Calculated properties

Formula & System & Method & Remark & Initial-state O 1s binding energy relative to the average for oxygen in the defect-free film [eV] & Initial-state ΔBE(O 1s) vs. the same atom without the defect [eV] \\
\hline
amorphous InGaZnO4 of low density (5.24 g/cm³) & O atom (bonded to 2 In and 2 Zn; 3.63 Å from the defect) at interstitial H (charge -1; as a hydroxyl; nearest metals Ga at 2.5 Å, In at 2.6 Å, In at 2.8 Å, In at 2.8 Å and In at 3.1 Å) & r2SCAN & not checked against measurements; a learned potential made the glass; metals trap two of the electrons, and in HSE06 such forms are almost never as stable as charge +1; without the cell's charged background, about 0.2 eV higher per unit of positive charge; with the core hole its sign may differ & 0.09 & -0.03 \\